DFT results

crystal	space group	case	theory	remark	result
alpha-quartz SiO2	P3_221, trigonal	point defect Be_{i}, lowest-energy structure on the migration pathway	DFT-HSE06	not checked against measurements	lowest principal value of the elastic dipole tensor for q = +2, E_F = E_VBM (positive = expansive) -1.6 eV; intermediate principal component of the defect elastic dipole in charge state +2, Fermi energy at the valence-band maximum, positive for a defect that expands the host -0.5 eV; maximum eigenvalue of the elastic dipole tensor P_ij for q = +2 and E_F = E_VBM (positive = expansive) -0.1 eV
diamond cubic Si	-	Al_{Si}–Co_{i} complex, most stable geometry for each charge state	DFT-r2SCAN	-	lowest eigenvalue of the elastic dipole tensor in charge state 0 (positive for lattice expansion) 3.0 eV; intermediate principal elastic dipole component, charge 0 (sign convention: positive = expansive) 3.0 eV; highest principal component of the elastic dipole tensor, P_max (charge state 0, positive for expansion of the host) 5.7 eV
BN	F-43m	Si on B's site, in its lowest form at each charge	DFT-HSE06	not checked against measurements	lowest principal value of the elastic dipole tensor for q = -1, E_F = E_VBM (positive = expansive) 15.7 eV; intermediate principal component of the defect elastic dipole in charge state -1, Fermi energy at the valence-band maximum, positive for a defect that expands the host 29.2 eV; maximum eigenvalue of the elastic dipole tensor P_ij for q = -1 and E_F = E_VBM (positive = expansive) 33.2 eV
orthorhombic NiSi	Pnma, orthorhombic	point defect Nb_{Ni}	RPBE	not checked against measurements	lowest eigenvalue of the elastic dipole tensor (positive for lattice expansion) 9.0 eV; intermediate eigenvalue of the elastic dipole tensor (positive for lattice expansion) 10.5 eV; highest principal component of the elastic dipole tensor, P_max (positive for expansion of the host) 14.4 eV
MgO	Fm-3m	Li on Mg's site next to a vacancy of Mg, in its lowest form at each charge	DD-r2SCAN	the supercell may bias an open shell's anisotropy; not checked against measurements	lowest eigenvalue of the elastic dipole tensor in charge state 0 (positive for lattice expansion) -2.0 eV; intermediate principal elastic dipole component, charge 0 (sign convention: positive = expansive) 6.8 eV; highest principal component of the elastic dipole tensor, P_max (charge state 0, positive for expansion of the host) 9.3 eV
monoclinic ZrO2	P2_1/c, monoclinic	point defect Ta_{Zr}, most stable geometry for each charge state	DFT-HSE06	not checked against measurements	lowest principal value of the elastic dipole tensor for q = +1, E_F = E_VBM (positive = expansive) -8.4 eV; intermediate principal component of the defect elastic dipole in charge state +1, Fermi energy at the valence-band maximum, positive for a defect that expands the host -4.9 eV; maximum eigenvalue of the elastic dipole tensor P_ij for q = +1 and E_F = E_VBM (positive = expansive) -2.1 eV
HfZrO4	Pc	interstitial N, an ordered alloy, in the lowest form on its migration path	DFT-HSE06	a rival form or path lies close; not checked against measurements	lowest principal value of the elastic dipole tensor for q = -3, E_F = E_VBM (positive = expansive) 3.3 eV; intermediate principal component of the defect elastic dipole in charge state -3, Fermi energy at the valence-band maximum, positive for a defect that expands the host 14.2 eV; maximum eigenvalue of the elastic dipole tensor P_ij for q = -3 and E_F = E_VBM (positive = expansive) 25.4 eV
bixbyite In2O3	Ia-3, cubic	point defect N_{i}, most stable geometry for each charge state	DD-r2SCAN	the supercell may bias an open shell's anisotropy; not checked against measurements	lowest principal value of the elastic dipole tensor for q = +2, E_F = E_VBM (positive = expansive) 6.9 eV; intermediate principal component of the defect elastic dipole in charge state +2, Fermi energy at the valence-band maximum, positive for a defect that expands the host 14.1 eV; maximum eigenvalue of the elastic dipole tensor P_ij for q = +2 and E_F = E_VBM (positive = expansive) 20.0 eV